DFT results

We ran OFR2 on hexagonal PtRu₅ in P-6m2 and found that its volume is 13.7 A^3/atom.
We ran PET-OMAD-S (machine-learned potential) on monoclinic Sc₂C₃N₆ in C2/m and found that its volume is 10.8 A^3/atom.
We ran DFT-LDA on monoclinic MgGeP₂O₈ in C2/m and found that its volume is 10.1 A^3/atom.
When tetragonal Mg₂SSe in P-4m2 (uniaxial [001] strain of -1.2%) is calculated with r2SCAN meta-GGA, the volume is 24.3 A^3/atom.
We ran MACE-MPA-0 (machine-learned potential) on tetragonal Cu₃NbMg₂ in P4/mmm and found that its volume is 15.3 A^3/atom.
We ran r2SCAN meta-GGA on tetragonal ZnAgCsTe₂ in I-4m2 and found that its volume is 32.3 A^3/atom.
When trigonal SrSbBiO₆ in P312 is calculated with DFT (PBEsol), the volume is 15.2 A^3/atom.
When orthorhombic TlAu₅ in Cmmm is calculated with DFT (PBEsol), the volume is 18.1 A^3/atom.
When Ga2S2Te in I41md (+0.75% biaxial strain in the (110) plane) is calculated with DFT (PBEsol), the volume is 25.5 A^3/atom.
We ran r2SCAN meta-GGA on CuAl3P2Se2 in P-4m2 (+1% biaxial strain in the (001) plane) and found that its volume is 21.2 A^3/atom.
We ran GAM on Sr4NiPtCu2P4 in Imm2 and found that its volume is 21.2 A^3/atom.
We ran DFT (PBEsol) on monoclinic Ge₃Sn₃Se₂Te₄ in C2/m and found that its volume is 26.8 A^3/atom.